Simulation summary

According to GGA-PBEsol, Lu₂RhCoC₂ (space group #47) ((100) plane strained biaxially by +0.75%) has a longest distance from Lu to its first shell of neighbours of 2.475 Å and a strain normal to the (100) plane of -0.261 %.
According to GGA-PBE, LaLuO3 (space group Pnma) (-3% uniaxial strain along [010]) has a longest distance from Lu to its first shell of neighbours of 2.228 Å and a mean transverse strain of 0.835 %.